compound  theory  remark  distance to the nearest Ag atom (at its lowest site) [Å]  height above the clean surface's outermost atom (at its lowest site) [Å]  Bader charge (at its lowest site) [e]  magnitude of its Hirshfeld spin moment (at its lowest site) [μB]
a single Co adatom on Ag(110)  r2SCAN+rVV10  the adatom is metastable, as it's lower once it enters or rearranges the surface  2.52  1.02  0.23  2.09